Calculated properties

GGA-PBEsol gives a neutral Pt vacancy (site 1 of 5) in tetragonal MgHfPt14 [P4/mmm] (32-atom cell) a density of states within about 0.4 eV of the Fermi level of 1.056 states/eV per atom.
HSE gives the (100) surface of Ir3Cu4Al3 [P2/m] (5.6 Å film) (remark: doubtful: it includes the strain energy of another functional's geometry) a surface energy of 1.93 J/m2.